Calculated properties

NiSi (Pnma), Pt_{Ni} center, MnP structure, 96-atom host supercell by DFT (r2SCAN) (remark: not checked against measurements) -> site preference energy (by which it's more stable than Pt on Si's site, in the Si-rich limit) 2.48 eV, site preference energy (by which it's more stable than interstitial Pt, in the Si-rich limit) 1.93 eV
Al (Fm3̄m), single F atom in the aluminum vacancy (V_Al), shifted away from the vacancy centre,, supercell with 108 lattice sites by DFT (r2SCAN) (remark: not checked against measurements) -> site preference energy over interstitial F (positive when the interstitial is less stable, any replaced atom going to the bulk) 0.28 eV